{"formula": "BiSb(BO3)2", "sg": "Pc, no. 7", "xc": "r2SCAN meta-GGA", "magnetic moment per atom [μ_B/atom]": 0.00}
{"formula": "RbGa3", "sg": "I-4m2", "xc": "r2SCAN meta-GGA", "magnetic moment per atom [μ_B/atom]": 0.00}
{"formula": "K2MgFeF6", "sg": "P4/mmm, no. 123", "xc": "r2SCAN+U", "magnetic moment per atom [μ_B/atom]": 0.00}
{"formula": "SrAg6O8", "sg": "Fm-3m, no. 225", "xc": "r2SCAN meta-GGA", "magnetic moment per atom [μ_B/atom]": 0.00}
{"formula": "WNi2Zn", "sg": "Fm-3m", "xc": "r2SCAN meta-GGA", "magnetic moment per atom [μ_B/atom]": 0.00}
{"formula": "RbCuAlF6", "sg": "P4mm, no. 99", "xc": "r2SCAN meta-GGA", "magnetic moment per atom [μ_B/atom]": 0.00}
{"formula": "PbBiO2I2", "sg": "P4/mmm", "xc": "r2SCAN+rVV10", "magnetic moment per atom [μ_B/atom]": 0.00}
{"formula": "Mn4Ni3Pt", "sg": "P4/mmm, no. 123", "xc": "r2SCAN meta-GGA", "magnetic moment per atom [μ_B/atom]": 2.31}
{"formula": "CuCrTe2", "sg": "R3m, no. 160", "xc": "r2SCAN meta-GGA", "remark": "the magnetic order is undecided", "magnetic moment per atom [μ_B/atom]": 0.76}
{"formula": "Sr2ScNbO6", "sg": "Fm-3m, no. 225", "xc": "r2SCANh", "magnetic moment per atom [μ_B/atom]": 0.00}
{"formula": "RhPb3", "sg": "I-42m, no. 121", "xc": "DFT-LDA", "magnetic moment per atom [μ_B/atom]": 0.00}
{"formula": "LaNiN", "sg": "P42/mmc, no. 131", "xc": "DFT (PBE)", "magnetic moment per atom [μ_B/atom]": 0.00}
{"formula": "HgCdSe2", "sg": "C2/c, no. 15", "xc": "r2SCAN+rVV10", "magnetic moment per atom [μ_B/atom]": 0.00}
{"formula": "CsSb4O6I", "sg": "P6/mmm, no. 191", "xc": "r2SCAN+rVV10", "magnetic moment per atom [μ_B/atom]": 0.00}
{"formula": "HfGeTe4", "sg": "Cmc21", "xc": "r2SCAN+rVV10", "magnetic moment per atom [μ_B/atom]": 0.00}
{"formula": "Li6YAlO6", "sg": "R3, no. 146", "xc": "r2SCAN meta-GGA", "magnetic moment per atom [μ_B/atom]": 0.00}